r2SCAN run on mercurous fluoride (HgF) (I4/mmm) finished: rigidity modulus = 16 GPa, modulus of elasticity in tension = 43.1 GPa
r2SCAN run on PrRh2As2 (P4/nmm) finished: atomic volume = 18 Å^3/atom
HSE06 run on YBeScO4 (Pnma) finished: calculated direct gap Eg^dir = 5.76 eV
r2SCAN+U run on FeV2SbO8 (Immm) finished: atomic volume = 10 Å^3/atom
r2SCAN+U run on KScV3O5 (Pm) finished: atomic volume = 11 Å^3/atom
PBE run on CsLi4F5 (C2/m) finished: total magnetic moment per atom = 0.0 Bohr magnetons per atom
r2SCAN run on LaPtGe (P-6m2) finished: atomic volume = 23 Å^3/atom
r2SCAN run on Na4Rh9Tl2Pb5 (P6/mmm), no spin finished: ρ_calc = 10.74 g/cc, cohesive energy (E_coh) = 3.63 eV atom⁻¹, N(EF) = 0.63 per eV per atom
AFQMC on cohesion (against r2SCAN) run on BaBe2(BO3)2 (C2/m) finished: auxiliary-field quantum Monte Carlo correction to the cohesive energy = -0.10 eV atom⁻¹
PBE run on lithium tellurate (Li2TeO4) (Imma) finished: ρ_calc = 4.29 g/cc, formation energy with respect to competing phases = 44 meV per atom, cohesive energy (E_coh) = 4.07 eV atom⁻¹; vs experiment: Li2TeO4 (tetragonal, distorted inverse spinel, P4122): density 4.48 g/cm³ (measured density)
r2SCAN run on Na2MnNiH6 (P4/mbm) finished: calculated energy gap = 0.8 eV
r2SCAN run on Y4Ag4O9 (R3m) finished: E_form = -2.3 eV atom⁻¹
r2SCAN run on Ba4CoRe2O12 (R-3m) finished: E_form = -2.5 eV atom⁻¹
r2SCAN run on La3Ni5Zn4 (Cm) finished: atomic volume = 17 Å^3/atom
r2SCAN+U run on Co2Sc3F15 (Pm) finished: atomic volume = 16 Å^3/atom
HSE06 run on Ca4SbPO (I4mm) finished: calculated energy gap = 1.8 eV